First-principles data

We ran PET-OMat-S (machine-learned potential) on Ta5W4Ni [P4/mmm] (remark: without LO-TO splitting) and found that its top zone-centre optical mode is 196 cm-1.